| Formula | Symmetry | Method | Remark | net magnetization [μB per atom] |
|---|---|---|---|---|
| V₅Mg₄O₉ | C2/m | r2SCAN+U | - | 0.00 |
| YGdH₄ | P4/mmm | r2SCAN | - | 0.00 |
| AlCo₂Fe₂ | R-3m | r2SCAN | - | 1.70 |
| rhombohedral perovskite AlBiO₃ | - | optB86b-vdW | - | 0.00 |
| CrAlLi₂S₄ | P2/c | PBE | - | 0.00 |
| Al₄Ni₂CoFe | P4/mmm | r2SCAN | - | 0.44 |
| Co₃FeThB | P6/mmm | r2SCAN | - | 0.69 |
| KC2N3 | Cm | r2SCAN | - | 0.00 |
| Cd₁₁Au₆Sr₂ | R-3m | r2SCAN | - | 0.00 |
| TlLuZr3S8 | P-3m1 | r2SCAN+rVV10 | - | 0.00 |
| BeGeN₂ | Cm | HSE06 | - | 0.00 |
| UPaO₄Cl₂ | P2₁/m | r2SCAN+rVV10 | the magnetic order is undecided | 0.12 |
| ordered ZrI₀.₅Br₁.₅ | Cm | r2SCAN+rVV10 | - | 0.00 |
| Bi₂Sr₄O | I4/mmm | PBE | - | 0.00 |
| AuSnAs | C2 | r2SCAN | - | 0.00 |
| ZrSiS | P4/nmm | PBE | - | 0.00 |
| LiRbO | Pnma | HSE06 | - | 0.00 |
| Rb₅S₂Cl | P2₁2₁2₁ | r2SCAN+rVV10 | - | 0.00 |
| Bi₂Ru | Pnnm | r2SCAN+rVV10 | - | 0.00 |
| Au₂LaGeSi | I4mm | r2SCAN | - | 0.00 |
| UCr4C4 | I4/m | r2SCAN | - | 0.00 |
| GaBa₂Si₃ | Pmm2 | r2SCAN | - | 0.00 |
| bismuth nickelate | R3c | r2SCAN+U | - | 0.20 |
| PtYGe | Cmc2₁ | r2SCAN | - | 0.00 |